Computed values

an excess nitrogen atom in a-Ta₄N (average over simulation cells) was studied in r2SCAN on a learned potential's geometries (remark: a learned potential made the glass; too high, as those sites weren't relaxed in DFT), where its median energy of its other sites above the most stable equals 1.61 eV. an excess carbon atom in a-Ru₃₇Ta₃₇N₂₆ (average over simulation cells) was studied in r2SCAN on a learned potential's geometries (remark: a learned potential made the glass; too high, as those sites weren't relaxed in DFT), where its median energy of its other sites above the most stable equals 2.21 eV.